DFT results

Within r2SCAN+rVV10, monoclinic TiPtSSe3 in Pm, No. 6 (+1.5% biaxial strain in (100), no Poisson relaxation) is found to have a theoretical direct gap Eg,dir of 0.569 eV. trigonal RaP2O6 in P-31m, No. 162 was studied in hybrid DFT (HSE06), where its theoretical direct gap Eg,dir equals 6.322 eV.